Calculated properties

We ran r2SCAN meta-GGA on an O atom (bonded to 2 In and 1 Zn; to 3 In without the defect; 3.88 Å from the defect) at an O vacancy holding two H (charge +2; as one H on metal and a hydroxyl; the missing O was bonded to 1 In, 1 Ga and 2 Zn; nearest metals Zn at 1.7 Å, Ga at 2.0 Å, Zn at 2.1 Å, In at 3.0 Å and Ga at 3.4 Å) in amorphous indium gallium zinc oxide with an atomic ratio of In:Ga:Zn = 3:1:2 (remark: such values missed their lab check; a learned potential made the glass; includes a lasting rearrangement of the glass) and found that its nuclear quadrupole coupling constant C_Q of ¹⁷O is 4.44 MHz and its asymmetry parameter of the nuclear quadrupole interaction is 0.82. We ran DFT-LDA on wurtzite AlN:Zn (6.25% of cation sites) with compensating N vacancies (2.08% of N sites) (stress-free, one quasi-random Al45Zn3N47 cell) (remark: not checked against measurements) and found that its lattice parameter a is 3.105 Å and its c-axis lattice constant is 4.964 Å. We ran r2SCAN+rVV10 on an O atom (bonded to C, and to Zn of the surface) of intact adsorbed dicobalt hexacarbonyl tert-butylacetylene on bare a-InGaZnO₄ surface (coverage 0.86 per nm²) (remark: one small patch, and a learned potential made the glass) and found that its O-C bond distance is 1.16 Å, its r(O_ads–Zn_surf) is 2.25 Å and its vertical distance above the highest heavy atom of the adsorbate-free surface is 0.4 Å. When diffusion of the interstitial O along the Σ3 (112)[1-10] symmetric tilt grain boundary in CsCl-type NiAl is calculated with r2SCAN meta-GGA (remark: not checked against measurements), the [1-10] migration barrier is 0.82 eV, the [11-1] migration barrier is 1.08 eV, the minimum migration barrier over directions, relative to the bulk value is 0.76 eV and the migration barrier in the easiest direction minus the bulk's, plus the segregation energy is -0.31 eV. We ran HSE06 hybrid DFT on N on O's site in a stack of amorphous Al2O3 between W(110) electrodes (1.4 Å from the electrode's outer plane at interface 1, at a site bonded to 1 Al + 3 W, 8.8×10¹³ per cm²) (remark: one site in one model; not checked against measurements) and found that its defect formation energy for electrons exchanged with the electrode Fermi level, with respect to N₂ and O₂ molecules is 2.01 eV. We ran r2SCAN meta-GGA on an O interstitial in PtAl (P2₁3) (remark: not checked against measurements) and found that its E_f − E_f,min for O sites, Pt-rich limit bounded by zero native defect formation energy is 0.06 eV, its E_f − E_f,min for O sites, Al-rich limit bounded by zero native defect formation energy is 2.04 eV and its ΔE_f relative to the most stable O site (midpoint chemical potentials) is 1.05 eV. We ran transition-state theory on rev-vdW-DF2//r2SCAN+rVV10 (no better than guessing on published processes) on the initial uptake of Mo(CO)6 after the inhibitor 1,2,4-triazole (100 Pa; a layer with a one-molecule gap in each cell wherever it stays) on bare W(110) vs. amorphous Si₃N₄, NH₂ and NH densities 4.3 and 4.3 nm⁻² (precursor at 10 Pa) (remark: this method missed its lab check on sticking probabilities; first steps on ideal surfaces, not a film's selectivity; one patch of a glass that a learned potential made; the slab has a lower form; this approach missed its lab check on selectivity; uptake on W(110) may be too high) and found that its log10 uptake rate on W(110) minus log10 uptake rate on Si₃N₄ at 150 °C is 13.2, its log10 uptake rate on W(110) minus log10 uptake rate on Si₃N₄ at 250 °C is 11.5 and its log10 uptake rate on W(110) minus log10 uptake rate on Si₃N₄ at 350 °C is 10.3. When the reaction CH2NH* → CH2* + NH* on Co(0001) is calculated with optB88-vdW//rev-vdW-DF2 (remark: not checked against measurements), the reaction energy for separately adsorbed reactants and products is -0.38 eV. We ran optB88-vdW//rev-vdW-DF2 on decomposition of adsorbed CH₃C to adsorbed CH₃ and adsorbed atomic carbon on N/Ti-terminated TiN(100) (remark: the same calculation in rev-vdW-DF2 missed its lab check) and found that its transition-state energy relative to the adsorbed reactant is 1.58 eV. We ran HSE06 hybrid DFT on free-standing monolayer GeS (puckered) and found that its calculated band gap energy is 2.46 eV. We ran transition-state theory on r2SCAN+rVV10 on (dimethylamino)trimethylsilane adsorbed on Mo (110), bare (1.12 nm² cell, gas at 10 Pa) and found that its log10 θ_eq of the intact molecule at 250 °C, neglecting reactions is -1.8. We ran transition-state theory on rev-vdW-DF2//r2SCAN+rVV10 on the reaction [C6H4N3]* + Ru(EtCp)2 → EtCp* + [C6H4N3]Ru(EtCp)* (Ru(EtCp)2 = bis(ethylcyclopentadienyl)ruthenium) at a full inhibitor layer of benzotriazole (bound by benzotriazole → C6H4N3* + ½ H2; 4.7 per nm²) on bare Cu(111) (1.48 nm² cell, gas at 10 Pa) (remark: not checked against measurements; a surface atom is drawn up, over an unknown barrier; from a constrained structure, not a true saddle; with estimated vibrations) and found that its log10 of the first-order rate constant for reaction of the adsorbed species, in s⁻¹, at 250 °C is -46.5. When gaseous SbS2 (name: antimony disulfide) is calculated with ωB97M-V//ωB97X-D3(BJ), the energy change of the anion on relaxation from the neutral geometry is -0.24 eV. When B20 cobalt monosilicide (P2₁3) is calculated with PBEsol + Boltzmann transport (remark: the same calculation in r2SCAN missed its lab check), the EMFP at 295 K (ρλ product / phonon-limited resistivity) is 15.1 nm and the current-weighted electron mean free path at 295 K is 26.9 nm. We ran ωB97M-V/C-PCM//B3LYP-D4 on aqueous-phase scission of the germanium–silicon bond in Ge(SiH₃)(OH)₂-SiH₃ (a molecular model for SiGe) by HF (3 further explicit waters, etchant at 1 mol/L, associative path) (remark: this method missed its lab check) and found that its ΔG of the reactant complex vs. separated reactants (25 °C) is 13.4 kJ/mol, its G_rel of the 1st intermediate (adduct, T = 25 °C, referenced to separated reactants) is 57.6 kJ/mol, its free energy of the second transition state (Ge–Si bond breaking) relative to the isolated reactants at 25 °C is 153.8 kJ/mol, its second-intermediate free energy referenced to the free reactants (bond broken, entering group bonded to the centre, 25 °C) is 149.2 kJ/mol and its ΔG of the product complex vs. separated reactants (25 °C) is -24.8 kJ/mol. When the aqueous conversion of [RuOF4(H2O)] (octahedral, triplet) to [RuOF4] (square pyramidal, singlet) (balanced by liquid water) is calculated with ωB97M-V/SMD//B3LYP-D4 with no outer waters (remark: not checked against measurements), the ΔG° at 25 °C is -0.6 kJ/mol. We ran rev-vdW-DF2 on nitrogen atom replacing sulfur in a free-standing 2H-MoS₂ monolayer (remark: a lower bound, as the guest's own compounds aren't counted; not checked against measurements) and found that its E_f (q = 0, Mo-rich, μ_N from N₂ gas) is 0.49 eV and its E_f (q = 0, S-rich, μ_N from N₂ gas) is 1.83 eV. When Cr(CO)₆ on Ru(0001) precovered with 0.25 ML O in hcp sites, (2×2) cell (coverage 0.99 per nm², intact) is calculated with rev-vdW-DF2 (remark: not checked against measurements; at best metastable, as a reacted form is lower in r2SCAN+rVV10), the adsorption energy (negative if bound) is -2.61 eV. When a Cl atom (bonded to Si of the surface) of reacted Si2Cl6 (split into Cl5Si2 (on O) and Cl (on Si)) on dried amorphous SiO2, with strained, exposed Si and 1.4 free OH per nm² (coverage 0.69 per nm²) is calculated with PBEsol ΔSCF on r2SCAN+rVV10 geometries (remark: its lab check passed, but had no case like this; one small patch, and a learned potential made the glass; the surface is metastable, as it has a lower form; other products may be lower), the binding energy E_b of the chlorine 2p3/2 level with respect to the vacuum level of the surface without adsorbates (calibrated to one measured line) is 205.87 eV. We ran HSE06 hybrid DFT on a C interstitial in monoclinic hafnium(IV) oxide (P2₁/c) (charge -1, spin 1/2, about C1 symmetry, nucleus: O with 3 Hf at 2.03 to 2.15 Å, 2.65 Å from the atom with the most spin) (remark: this charge is never the stable one) and found that its p contribution to the site's PAW-sphere spin magnetisation is 0.028 electrons. We ran r2SCAN+rVV10 on polar orthorhombic Hf₀.₅Zr₀.₅O₂ (space group 29) with a cation-site Ce fraction of 6.25% ((111) film at +2% biaxial strain, one quasi-random Hf15Zr15Ce2O64 cell, single domain, axis 1 the long one and 3 along the polarization as counted from fluorite) (remark: not checked against measurements) and found that its effective thin-film piezoelectric coefficient d33,f (substrate-clamped, along the surface normal) is -1.71 pm/V. We ran RPBE//r2SCAN+rVV10 on the reaction Sn* + F* + H(Me2amd)(g) → Sn(Me2amd)* + HF(g) (Me2amd = N,N'-dimethylacetamidinate) at a top Sn atom (originally bonded to 6 F) on SnF₄(001) surface (1.65 nm² cell) (remark: not checked against measurements) and found that its ΔE_rxn for the ligand-uptake step is 0.15 eV. We ran r2SCAN meta-GGA on InP:S (F-43m, N_S = 6.1×10²⁰ cm⁻³, 3.12% of P sites) (periodic array of neutral dopants, at the undoped r2SCAN+rVV10 lattice, no spin-orbit coupling) (remark: the same calculation in HSE06 missed its lab check) and found that its Moss–Burstein shift from rigid-band filling of the pure host to the same electron concentration is 0.995 eV, its m*_e,opt of the undoped host in the RBA at matched carrier density is 0.271 m_e and its unscreened Drude plasma frequency of the pure host with equivalent rigid-band electron doping is 1.77 eV. We ran ωB97X-D3(BJ) on gaseous MoCpH2⁻ (quintet, anion of: (cyclopentadienyl)dihydridomolybdenum) and found that its zero-point vibrational energy is 2.508 eV.